Computed values

- Hf2TiCN2 (space group P3m1): PET-OMat-S (machine-learned potential) bulk modulus B 244 GPa
- Fe2PtPd(110) surface (space group Pmmm), 8.7-Å-thick slab: LDA (remark: doubtful) near-EF spin polarization -55.42 %
- WCoSi (space group Pnma): PBEsol cell parameter a 6.004 Å, cell parameter along the b axis 3.602 Å, c-axis lattice parameter 6.850 Å, mass per unit volume 12.14 g/cm^3, ⟨dNN⟩ 2.340 Å, shortest nearest-neighbor distance 2.251 Å
- Si5Ge4Sn (space group Imm2), Ga substituting for Si (site 3 of 5), 20% Ga: PBE cell parameter a 3.951 Å, cell parameter along the b axis 4.027 Å, c-axis lattice parameter 29.62 Å, average distance from the dopant site to its 4 nearest neighbors 2.475 Å, per-atom volume change ΔV/V0 2.027 %
- Ni2B (space group I4/mcm): vdW-DF-cx electronic density of states near the Fermi level (within about 0.2 eV) 0.601 states/eV per atom
- Hf4TiSnS12 (space group P-1), 2D form, layer count 2: HSE06 ionisation energy 6.96 eV
- HfSn3Se8 (space group P-3m1): LDA (remark: doubtful: it includes the strain energy of another functional's geometry) ΔE_mix vs. P-3m1 SnSe2 and P-3m1 HfSe2 50.01 meV per atom
- rocksalt ZnO(001) surface, 10.7-Å-thick slab: MS2 (remark: doubtful: it includes the strain energy of another functional's geometry) surface energy σ 0.77 J m⁻²
- Al2NP (space group R3m), In_Al (4-fold site), 1 out of 14: r2SCAN (remark: doubtful: it includes the strain energy of another functional's geometry) ΔE_sub 2.30 eV
- Cd2HgS2Se (space group P3m1), Al substituting for Hg, 1 in 4: PET-OMat-S+D3(BJ) (machine-learned potential) ΔE_sub -1.52 eV
- In2O3 (space group C2/m): SevenNet-l3i5 (machine-learned potential) ΔEf -1.51 eV atom⁻¹; vs measured: In2O3 (Ia-3): formation enthalpy -222.47 kcal/mol (298 K)
- CsCNS(100) surface (space group Pnma), 15.9-Å-thick slab: HSE06@PBE calculated lowest direct bandgap 5.206 eV
- Hf3S2Se2Te2 (space group C2): PET-OMat-S (machine-learned potential) (remark: doubtful: it includes the strain energy of another functional's geometry) ΔEf -1.24 eV atom⁻¹
- Ti3Ta3Al2C4 (space group P3m1): PBE electronic density of states near the Fermi level (within about 0.4 eV) 0.318 states/eV per atom
- HfTi2N3(10-10) surface (space group P-3m1), 10.6-Å-thick slab: PBEsol surface energy σ 2.88 J m⁻²
- In6As3SbP2 (space group P31m): SevenNet-l3i5 (machine-learned potential) ΔEf -0.22 eV atom⁻¹
- Si3C2Ge (space group P21): r2SCAN ΔEf 0.12 eV atom⁻¹
- FeCu5PtNi (space group Amm2): PBEsol electronic density of states near the Fermi level (within about 0.4 eV) 0.660 states/eV per atom, near-EF spin polarization -48.83 %, largest on-site spin moment 2.833 μB, ΔE_mix vs. P-6m2 Fe6PtNi and P-6m2 Cu6PtNi 33.13 meV per atom
- hcp Re, Fe_Re, 1 out of 36: PBEsol electronic density of states near the Fermi level (within about 0.4 eV) 0.831 states/eV per atom
- Ti4InC2Sb (space group P-6m2), neutral Ti_Sb, vs. pure elements, 32 atoms/cell: PBE defect formation energy 0.80 eV
- Hf3ZrO8 (space group Amm2), La substituting for Hf (site 2 of 2), 1 in 6: LAK net μ_spin per cell 1 μB, largest on-site spin moment 0.450 μB
- TaNbC2 (space group R-3m): PET-OMAD-S (machine-learned potential) ΔEf -0.66 eV atom⁻¹
- MgTiO3, (0001) thin film, about 9 Å thick, with strontium in place of the outermost magnesium: PBEsol calculated lowest direct bandgap 2.585 eV
- HfZrCl8 (space group P2): LDA (remark: doubtful: it includes the strain energy of another functional's geometry) ΔE_mix vs. P2/c HfCl4 and P2/c ZrCl4 -0.134 meV per atom
- MgCdGe2P4 (space group I-4): PBEsol+D3 bulk modulus B 75 GPa
- Fe2P-type Pt2Ge(10-10) surface, 17.8-Å-thick slab: PW91 (remark: doubtful: it includes the strain energy of another functional's geometry) surface energy σ 1.22 J m⁻²
- Mg4ZnO5 (space group R-3m), Ag_Mg (site 2 of 2), 1 out of 16: PBEsol cell parameter a 3.007 Å, c-axis lattice parameter 36.75 Å, average distance from the dopant site to its 6 nearest neighbors 2.240 Å, per-atom volume change ΔV/V0 1.860 %
- WMo (space group Cmmm): PBE electronic density of states near the Fermi level (within about 0.4 eV) 0.570 states/eV per atom
- GaAlP2(11-20) surface (space group P3m1), 9.7-Å-thick slab: r2SCAN EA 3.92 eV
- 3R-MoS2, 2D form, 1-layer-thick film: PET-OMat-S+D3(BJ) (machine-learned potential) cleavage energy 0.48 J m⁻²
- CuAu-ordered AlGaAs2: PBE atomic volume 23.8 Å3/atom
- Na2TaNbO6 (space group R3): r2SCAN (remark: doubtful: it includes the strain energy of another functional's geometry) ΔEf -2.86 eV atom⁻¹